First-principles data

surface reaction Al(C$_{2}$H$_{5}$)$_{3}$(ads) + ScBr$_{3}$(ads) → Al(C$_{2}$H$_{5}$)$_{3}$Br(ads) + ScBr$_{2}$(ads) on Al/Sc-terminated Al$_{3}$Sc(111)
functional: r2SCAN+rVV10//rev-vdW-DF2
remark: the same calculation in rev-vdW-DF2 missed its lab check; the saddle is only one stage's, and another may be higher; DFT didn't follow the whole path
activation barrier from the separately adsorbed reactants: 1.49 eV

(110)-oriented SrTiO$_{3}$/LaAlO$_{3}$ perovskite superlattice, 2 and 2 cation planes in turn, stress-free, space group P2/m, pseudocubic axes a ≤ b, single domain at 0 K and fixed strain
functional: DFT-LDA
remark: the same calculation in r2SCAN+rVV10 missed its lab check; omits the quantum motion that keeps real SrTiO3 non-polar
permittivity between fields of ±1 MV/cm (normal to the layers): 43.3
polarization induced by 1 MV/cm (normal to the layers): 3.74 μC/cm²
energy density stored at 1 MV/cm (normal to the layers): 1.87 J/cm³